## CoTiTe (F-43m), (311) surface, no spin
LDA results
surface energy γ: 1.11 J m⁻²

## Ta2N (P42/mnm), (210) surface
r2SCAN results
remark: perhaps lowered by a distortion
surface energy γ: 2.54 J m⁻²

## Al4CuSc(101) (I4/mmm)
r2SCAN results
surface energy γ: 1.43 J m⁻²

## AuCo3Fe8(001) (P4/mmm)
r2SCAN results
surface energy γ: 1.50 J m⁻²

## cobalt(III) oxide(111) (Pbcn), spin-paired calculation
r2SCAN results
surface energy γ: 2.44 J m⁻²

## InGeTe2(120) (P21/c)
r²SCAN+rVV10 results
remark: perhaps lowered by a distortion
surface energy γ: 0.27 J m⁻²

## AgSbTe2 (Fd-3m), (210) surface
r2SCAN results
surface energy γ: 0.32 J m⁻²

## Bi3S4Cl(11-20) (R3m)
r2SCAN results
surface energy γ: 0.40 J m⁻²